r²SCAN+rVV10 run on Si0.5Ge0.5(100)-(2×1), with one H on each dimer atom, etch step (*Ge)(*Si)(*SiH)Ge(OH) + H2O(g) → (*Ge)(*Si)Ge(OH)2 + *SiH2 (H2O breaking the Ge-Si dimer bond), at the Ge that starts bonded to O at 1.81, Si at 2.40, Si at 2.48 and Ge at 2.45 Å, whose 2.48 Å bond breaks, 1.22 nm² cell (remark: its k-points omit Γ, so the gap may be too wide; one random arrangement of the alloy) finished: vacuum-referenced highest occupied eigenvalue of the slab prior to the step = -5.05 eV, E_LUMO − E_vac of the slab before reaction = -3.40 eV